## short-circuited SrRuO₃/BaTiO₃/SrRuO₃ (001) capacitor with a tetragonal P4mm film and RuO₂-terminated electrodes, 17 cation planes thick, ending in BaO, cubic perovskite SrRuO3 strained to fit the film, abrupt single-domain model, with Ca in place of all the outermost cations at its top interface
PBEsol on r2SCAN+rVV10 geometries results
remark: not checked against measurements; sensitive to spin; a band edge may be pinned at the Fermi level; a band edge is near the Fermi level in r2SCAN+rVV10, so carriers may spill into the film
difference between the polarities in the two interfaces' mean electron barrier (polarized up minus down): 0.05 eV

## a shorted capacitor of polar (Pca21) Hf0.5Zr0.5O2 (001) between Mo(110) electrodes, 8 cation planes thick, ordered alloy, bcc Mo strained to fit the film, abrupt single-domain model, polarization counted from cubic fluorite, with 1/2 O removed and 1/2 N added for each outermost cation at its top interface
LDA on r2SCAN+rVV10 geometries results
remark: not checked against measurements
difference between the polarities in the two interfaces' mean electron barrier (polarized up minus down): 0.02 eV
energy difference between the polarities (polarized up minus down): -0.17 J/m²

## short-circuited Pt(111)/wurtzite Al₀.₆₇Sc₀.₃₃N(0001)/Pt(111) capacitor, 8 cation planes thick, ordered alloy with zigzag chains of the rarer cation, fcc Pt strained to fit the film, abrupt single-domain model, with 1/3 N removed for each outermost cation at its top interface
TASK on r2SCAN+rVV10 geometries results
remark: not checked against measurements
difference between the polarities in the two interfaces' mean electron barrier (polarized up minus down): -1.03 eV

## ferroelectric Pca2_1 Hf₀.₅Zr₀.₅O₂(001) film sandwiched between W(110) electrodes under short-circuit conditions, ordered-alloy slab of 8 cation planes, bcc W strained to fit the slab, abrupt single-domain approximation, polarization with respect to cubic fluorite, 1/6 O introduced per terminating cation at the upper interface
TASK on r2SCAN+rVV10 geometries results
remark: not checked against measurements
difference between the polarities in the two interfaces' mean electron barrier (polarized up minus down): -0.02 eV